compound	case	functional	remark	charge state q of lowest formation energy for E_F from VBM to CBM of bixbyite In2O3 [e]
O vacancy decorated with 2 F atoms close to the a-Al2O3/bixbyite-In2O3(001) interface	in the amorphous Al2O3, 0.1 Å away from interface 1	DFT-HSE06	one site in one model; shallow levels aren't counted	0.00